Computed values

Q: What does vdW-DF-cx give for Ru4SbTe7 (R3, #146)?
A: The magnetic moment per atom is 0.00 μ_B/atom.